Q: What does r²SCAN+rVV10 give for a free-standing (001) slab of monoclinic (P21/c) ZrO2 with 6 cation layers (1 Sn_Zr in a bare 2×1 cell of 54 Å², dopants in the first cation layer) (remark: not checked against measurements)?
A: The solution energy (taking up rutile SnO2 and giving off monoclinic ZrO2) is 0.212 eV per Sn and the change in the vacuum level difference across the slab relative to the undoped slab (surface closer to the dopants minus surface farther away) is 0.27 eV.